DFT results

According to r2SCAN meta-GGA, monoclinic PtGeSb (space group P2₁/c, #14) has a density of electronic states at ε_F of 0.019 per eV per atom. At the r2SCAN meta-GGA level, trigonal Sn₂Sc₆O (space group P3̄m1, #164) shows a mean ε2 over 800–2500 nm (interband only, no Drude term) of 21. At the r2SCAN meta-GGA level, V2Pd9Te (space group P4/mmm) shows an EFG tensor eigenvalue V_zz for V of -2.84 ×10²¹ V/m², a vanadium electric field gradient (EFG) asymmetry parameter of 0.00, a V quadrupolar coupling magnitude of 3.58 MHz, a highest ν_NQR(V) of 0.766 MHz, an EFG tensor eigenvalue V_zz for Te of 4.53 ×10²¹ V/m² and a tellurium electric field gradient (EFG) asymmetry parameter of 0.00. According to r2SCAN meta-GGA, LaRh12B6 (space group R-3m) has a La 5d PDOS per atom integrated over occupied states of 1.8, a band center ε_5d − E_F of occupied La states of -2.74 eV, a La 4f PDOS per atom integrated over occupied states of 0.2, a band center ε_4f − E_F of occupied La states of -1.66 eV, a Rh 4d PDOS per atom integrated over occupied states of 8.1 and a band center ε_4d − E_F of occupied Rh states of -3.16 eV. At the r2SCAN meta-GGA level, hexagonal Bi₃ZnTi₅ (space group P6₃/mcm, #193) shows a Bi quadrupolar coupling magnitude of 165 MHz and a highest ν_NQR(Bi) of 27.1 MHz. According to r2SCAN meta-GGA, orthorhombic nickel manganite (space group Fdd2, #43) has a mean local plus induced spin moment per Ni atom of 1.9 μB and a mean local plus induced spin moment per Mn atom of 3.88 μB. According to r2SCAN meta-GGA, ZrNbAs (space group I4/mmm) has a cell volume per atom of 18.4 Å³/atom. According to r2SCAN meta-GGA, HfPtZn (space group P-62m) has a cell volume per atom of 17.0 Å³/atom. According to r2SCAN meta-GGA, monoclinic Sc₆As₂TeSe₃ (space group C2/m, #12) has a scandium 3d density of states at the Fermi energy per eV per scandium atom of 0.75, an arsenic 4s density of states at the Fermi energy per eV per arsenic atom of 0.003, an arsenic 4p density of states at the Fermi energy per eV per arsenic atom of 0.035, a tellurium 5s density of states at the Fermi energy per eV per tellurium atom of 0.004, a tellurium 5p density of states at the Fermi energy per eV per tellurium atom of 0.060 and a selenium 4p density of states at the Fermi energy per eV per selenium atom of 0.045. According to r2SCAN meta-GGA, Sc5MgIr4 (space group P4/mmm) has a R at λ = 450 nm of 35 %, a R at λ = 550 nm of 50 %, a R at λ = 633 nm of 61 % and a R at λ = 650 nm of 62 %. According to r2SCAN shifted to the HSE06 gap, trigonal TaBiCaO₆ (space group P3̄1c, #163) has an ordinary-ray index of refraction at a wavelength of 589 nm of 2.26 and an index of refraction for c-polarized light (589 nm) of 1.98. According to r2SCAN+rVV10, rhombohedral Hf₂Te₃ (space group R3̄, #148) has an EFG tensor eigenvalue V_zz for Te of -3.46 ×10²¹ V/m² and a tellurium electric field gradient (EFG) asymmetry parameter of 0.98.